1. intermetallic AgRh3Ni3Pt2 (Cm): DFT-r2SCAN Pt–neighbour distance averaged over the 12 closest atoms 2.690 Å, Ni–neighbour distance averaged over the 12 closest atoms 2.681 Å